First-principles data

Compound, Case, Theory, Remark, "Relative free energy of the product complex (PC) at 25 °C, with the sum of the isolated reactants set to zero [kJ mol⁻¹]"
Si–N bond cleavage in Si(OH)3-NH2 (a silicon nitride cluster model) by OH⁻ with N(CH3)4⁺ in aqueous solution, associative route in 1 M pre-associated etchant with 3 extra explicit solvent waters, ωB97M-V/SMD//B3LYP-D4, this method missed its lab check, -60.3
reaction of H2O2 with AlF2(H2O)–OAl(OH)2(H2O) (model compound for Al2O3) in water that cleaves the Al–O linkage but not the reagent's O–O bond, "3 extra explicit H2O, [etchant] = 1 M, incoming ligand coordinates to the metal first", ωB97M-V/SMD//B3LYP-D4, "this method missed its lab check; includes the metal's uptake of water; the metal may hold too few waters; forms with a further bridge, which can be much lower, were left out", 10.9
the aqueous cleavage of the Si-O bond of Si(OSiH3)(OH)F-OSiH3 (a cluster model of SiO2) by HF with H3O⁺, "3 further explicit waters, etchant at 1 mol/L, its parts already together, associative path", r²SCAN-D4/SMD//B3LYP-D4, this method missed its lab check, 24.6
"aqueous cleavage of the Sn-O bond of Sn(OH)3-OGa(OH)2(H2O) (a cluster model of an oxide of In, Ga, Zn or Sn, such as IGZO or ITO) by oxalic acid", "3 extra explicit H2O, [etchant] = 1 M, incoming ligand coordinates to the metal first", ωB97M-V/C-PCM//B3LYP-D4, "this method missed its lab check; includes the metal's uptake of water; the metal may hold too few waters; forms with a further bridge, which can be much lower, were left out", -94.3
H2SO4-promoted aqueous-phase hydrolysis of the Si-O linkage in the Si(OSiH3)2F-OSiH3 cluster representing SiO2, associative route in 1 M pre-associated etchant with 3 extra explicit solvent waters, ωB97M-V/C-PCM//B3LYP-D4, this method missed its lab check, 47.0
Si-Si scission by F⁻(aq) (Si model cluster: Si(OH)3-SiH3), "no further explicit waters, etchant at 1 mol/L, associative path", PBE0-D3(BJ)/SMD//B3LYP-D4, "this method missed its lab check; with so few waters the separated reactants lie too high, so the etchant seems too reactive", -122.8
reaction of H2O2 with Si(OSiH3)(OH)2–OSiH3 (model compound for SiO2) in water that cleaves the Si–O linkage but not the reagent's O–O bond, "explicit solvation by 3 further H2O, 1 mol dm⁻³ etchant, by an associative mechanism", LC-ωPBE-D3(BJ)/SMD//B3LYP-D4, this method missed its lab check, 53.3
Si–O bond cleavage in Si(OH)2F-OSi(OH)3 (a cluster model of SiO2) by H2F3⁻ in aqueous solution, "explicit solvation by 3 further H2O, 1 mol dm⁻³ etchant, by an associative mechanism", ωB97M-V/SMD//B3LYP-D4, this method missed its lab check, -16.4
Si–N bond cleavage in Si(NH2)2F-NHSiH3 (a silicon nitride cluster model) by HF2⁻ with NH4⁺ in aqueous solution, associative route in 1 M pre-associated etchant with 3 extra explicit solvent waters, ωB97M-V/SMD//B3LYP-D4, this method missed its lab check, -105.9
F⁻ attack on a SiF3-SnH3 cluster representing SiGeSn with Si–Sn bond rupture in aqueous medium, "explicit solvation by 3 further H2O, 1 mol dm⁻³ etchant, by an associative mechanism", DLPNO-CCSD(T)/CBS//B3LYP-D4 plus ωB97M-V/SMD solvation, this method missed its lab check, -111.5
HF2⁻-mediated Zr–O bond breaking with NH4⁺ participation in the ZrO2 model compound Zr(OH)3-OZr(OH)3 in water, "3 additional explicit water molecules, 1 M preassociated etchant, incoming ligand binds to the metal first", r²SCAN-D4/SMD//B3LYP-D4, "this method missed its lab check; includes the metal's uptake of water; the metal may hold too few waters; forms with a further bridge, which can be much lower, were left out", -99.1
Si–N bond rupture upon H3PO4 attack on the silicon nitride model compound Si(NHSiH3)F2-NHSiH3 in aqueous media, "explicit solvation by 3 further H2O, 1 mol dm⁻³ etchant, by an associative mechanism", LC-ωPBE-D3(BJ)/SMD//B3LYP-D4, this method missed its lab check, -35.5
the aqueous cleavage of the Ge-Si bond of Ge(OH)3-SiH3 (a cluster model of SiGe) by HF2⁻, "3 further explicit waters, etchant at 1 mol/L, associative path", ωB97M-V/C-PCM//B3LYP-D4, this method missed its lab check, -8.7
the aqueous cleavage of the Si-Si bond of SiH2(OH)-SiF3 (a cluster model of silicon) by OH⁻, "3 further explicit waters, etchant at 1 mol/L, associative path", ωB97M-V/C-PCM//B3LYP-D4, this method missed its lab check, -115.0
cleavage of the Si–O bond by HF in water for the Si(OH)2F-OSi(OH)3 cluster model of SiO2, "explicit solvation by 3 further H2O, 1 mol dm⁻³ etchant, by an associative mechanism", PBE0-D3(BJ)/SMD//B3LYP-D4, this method missed its lab check, 11.7
combined attack of HF and H3O⁺ on a WO2(OH)-OWO2OH cluster representing WO3 with W–O bond rupture in aqueous medium, "3 additional explicit water molecules, 1 M preassociated etchant, incoming ligand binds to the metal first", ωB97M-V/SMD//B3LYP-D4, "this method missed its lab check; includes the metal's uptake of water; the metal may hold too few waters; forms with a further bridge, which can be much lower, were left out", -38.5